Computed values

When the reaction La-O + H2O → La-OH + H-O of one molecule with one La-O bond in amorphous LaAlO3 (at one 2.5 Å bond picked for a low transition state, with the attacked La bonded to 6 O, and the leaving O to 1 Al and 3 La at angles of 91°, 111° and 141° to the bond, before the molecule comes) is calculated with r²SCAN+rVV10 (remark: a learned potential made the glass), the atoms-in-molecules (AIM) charge on the La undergoing attack is 2.17 e and the net atomic charge of the leaving O from Bader analysis is -1.52 e.